Simulation summary

* near-interface Si dangling bond with three C back-bonds at SiO2 on both polar faces of 4H-SiC, in model 3, 0.6 Å into the 4H-SiC from interface 1, the Si face, (0001), of 4H-SiC against SiO2, total charge 0, reaction: Si• + HCl → Si-Cl + H: r2SCAN (remark: one path at one site in one model; the released atom ends up bonded, not free; only H's modes are counted, with one too many at the saddle; not checked against measurements) zero-point correction to the forward barrier (with hydrogen) 0.004 eV, zero-point correction to the forward barrier (with deuterium) 0.003 eV, zero-point correction to the reverse barrier (with hydrogen) -0.067 eV, zero-point correction to the reverse barrier (with deuterium) -0.047 eV, zero-point correction to the reaction energy (with hydrogen) 0.071 eV, zero-point correction to the reaction energy (with deuterium) 0.050 eV